First-principles data

Compound; System; Theory; Remark; Result
amorphous Si3N4 film surface with NH2 and NH site densities of 4.3 and 4.3 nm⁻², respectively; "(2,4-dimethylpentadienyl)(ethylcyclopentadienyl)ruthenium adsorbed on a full inhibitor layer of acetylacetone (enol) (bound by Hacac + NH2* → C5H7O2* + NH3; 3.4 per nm²), 1.16 nm² supercell"; transition-state theory on rev-vdW-DF2//r2SCAN+rVV10; "not checked against measurements; one patch of a glass that a learned potential made; the slab has a lower form; with estimated vibrations"; log10 of the molecular desorption rate constant in s⁻¹ at 150 °C 12.4
tetragonal (P42/nmc) ZrO2:Ga with Ga at a cation-site fraction of 6.25% and compensating V_O at an O-site fraction of 1.56%; Zr30Ga2O63 SQS supercell, one configuration, matched to the polar phase's (111) plane at +2% biaxial strain, own lowest-energy orientation; DFT (r2SCAN); "the same calculation in r2SCAN+rVV10 missed its lab check; the tetragonal cell is distorted, and is tetragonal only on average; linear only in small fields"; "mean static k value at fixed strain 43.7; out-of-plane static permittivity at fixed strain, fourfold axis about 55° from the film normal 34.8; smallest principal component of the clamped static dielectric tensor 19.1; intermediate principal clamped static permittivity ε^S 45.3; greatest principal value of the static relative permittivity tensor at zero strain change 66.8"